DFT results

With r²SCAN, we obtain for NdMnSbO (P4/nmm) (remark: 4f moments left out) a maximum magnetic moment on an individual atom of 4.05 Bohr magnetons, a Js of 0.00 T and a min(E_non-FM) − EFM of -345 meV per magnetic atom. Calculations on ScTiV2Ge2 (P4mm, tetragonal) with r²SCAN yield a maximum magnetic moment on an individual atom of 0.51 Bohr magnetons, a Js of 0.00 T, a spin polarization ratio at the Fermi energy (absolute value) of 0.0 % and a min(E_non-FM) − EFM of -5.8 meV per magnetic atom.